Calculated properties

SiO$_{2}$/4H-SiC structure with polar interfaces, Si atom (bonded to 2 O at 1.61 to 1.68 Å and 1 C at 1.88 Å; 1.5 Å from the defect's centre; 1.1 Å into the amorphous SiO2 from the interface at the C face (000-1) of 4H-SiC) at an O vacancy (charge 0; 1.7 Å into the amorphous SiO2 from the interface at the C face (000-1) of 4H-SiC) in a stack by HSE06 ΔSCF (remark: atoms' shifts narrowly missed their lab check; one small model of the interface; the frozen core made Si's shifts 12% too large in test molecules; includes this model's interface dipole) => Si 2p core-level shift (CLS) referenced to the average binding energy inside the 4H-SiC with the defect absent 1.30 eV